First-principles data

## 8-cation-layer unsupported (100) slab of anatase TiO2 (space group I41/amd), 2×1 cell, with 2 × (3 O replaced by 2 N) on each face per 72 Å² cell
r2SCAN+rVV10 results
remark: not checked against measurements; these methods wrongly put other TiO2 phases below rutile
energy relative to the bulk rutile (P42/mnm) phase and free NH3 and H2O at 0 K: 886.4 meV per cation
energy of the crystal that it was cut from relative to the bulk rutile (P42/mnm) phase: -4.3 meV per cation